Simulation summary

[r2SCAN meta-GGA] interface between HfNi2Ga and O-terminated diamond(100): interfacial energy γ = -3.66 J m-2
[r²SCAN+rVV10 with HSE06 band edges] film of tetragonal Zr2Ni(211) on cubic Mg2Sn(110) (remark: this method failed a lab check: a barrier's change between two metals on one substrate): Schottky barrier Φn = 0.15 eV, Schottky barrier Φp = -0.11 eV
[HSE06 with spin–orbit coupling] Ga0.375Al0.625P/Ga0.8125Al0.1875P interface on Ga0.8125Al0.1875P(001): conduction band offset Ec(Al0.1875Ga0.8125P) − Ec(Al0.625Ga0.375P) = 0.283 eV, valence band offset Ev(Al0.625Ga0.375P) − Ev(Al0.1875Ga0.8125P) = -0.255 eV, theoretical band gap Eg of Ga0.375Al0.625P = 2.215 eV, theoretical band gap Eg of Ga0.8125Al0.1875P = 2.242 eV
[r²SCAN+rVV10] Li(110) in contact with HfC(110): interfacial spacing d = 2.01 Å
[r²SCAN+rVV10 with HSE06 band edges] film of xenotime TbPO4(100) on spinel ZnAl2S4(111) (remark: 4f levels left out): valence band offset Ev(TbPO4) − Ev(ZnAl2S4) = -2.71 eV, conduction band offset Ec(TbPO4) − Ec(ZnAl2S4) = 1.79 eV
[r²SCAN+rVV10 with HSE06 band edges] I4/mcm Zr2Ni(101) on Pnma YF3(010) (remark: this method failed a lab check: a barrier's change between two metals on one substrate): Schottky barrier Φn = 2.60 eV, Schottky barrier Φp = 7.72 eV
[HSE06 with spin–orbit coupling] Ga0.0625Al0.9375N/Ga0.5Al0.5N interface on AlN(0001): conduction band offset Ec(Al0.5Ga0.5N) − Ec(Al0.9375Ga0.0625N) = -0.681 eV, theoretical band gap Eg of Ga0.0625Al0.9375N = 5.474 eV, theoretical band gap Eg of Ga0.5Al0.5N = 4.367 eV
[r²SCAN+rVV10 with HSE06 band edges] film of CsCl-type PrCd(110) on trigonal BaMg2P2(0001) (remark: this method failed a lab check: a barrier's change between two metals on one substrate; 4f levels left out): Schottky barrier Φn = 0.36 eV, Schottky barrier Φp = 1.40 eV
[r²SCAN with hybrid band edges] Ho0.7Si0.3O1.65/4H-SiC interface (remark: a learned potential made the glass; 4f levels left out): hole barrier height = 2.19 eV
[a dielectric-dependent hybrid with spin–orbit coupling] KTa0.75Nb0.25O3/Ba0.5Pb0.5TiO3 on SrTiO3(001): valence band offset Ev(KTa0.75Nb0.25O3) − Ev(Ba0.5Pb0.5TiO3) = -1.205 eV, theoretical band gap Eg of KTa0.75Nb0.25O3 = 3.551 eV, theoretical band gap Eg of Ba0.5Pb0.5TiO3 = 2.465 eV
[HSE06 hybrid DFT] I-42d CuGaTe2(103) on I-42d CuInTe2(103), fit 2 (remark: not checked against measurements): valence band offset Ev(CuGaTe2) − Ev(CuInTe2) = 0.05 eV, conduction band offset Ec(CuGaTe2) − Ec(CuInTe2) = 0.42 eV
[HSE06 hybrid DFT] Bi on the shared Ge/Si sublattice at the interface of CoSi2(001) with Si0.5Ge0.5(001), at a coverage of 1.62 × 10¹⁴ atoms cm⁻² (remark: a lone dopant may differ; an idealized interface; the same calculation in r2SCAN failed its lab check): n-type SBH modulation by the interfacial dopant, relative to the undoped contact = -0.15 eV
[r²SCAN+rVV10] Bi2Se3 monolayer contacted by Nb(110) (remark: the sheet didn't stay whole): Wad (unrelaxed) = 4.777 J m-2, height of the monolayer above the substrate surface = 1.928 Å, WF of the contact = 4.634 eV, vacuum-level shift ΔE_vac upon sheet adsorption = 0.247 eV
[r²SCAN+rVV10] cubic MgS(100)/c-BN(100) interface: separation work = 2.16 J m-2, shortest interatomic distance across the interface = 1.87 Å, interface dipole = -0.12 eV
[r²SCAN+rVV10] Fd-3m ZrW2(111) on Pm-3m Fe4N(111): separation work = 5.11 J m-2, shortest interatomic distance across the interface = 2.06 Å, V_CPD = -0.56 eV
[r2SCAN meta-GGA] amorphous SiO2/largely crystalline HfO2 with an oxide layer of 75% Pr and 25% Ba (remark: a learned potential made the glass): gate threshold voltage shift = -0.905 V, added thickness = 2.874 Å, E_form per cation w.r.t. crystalline oxide = -0.746 eV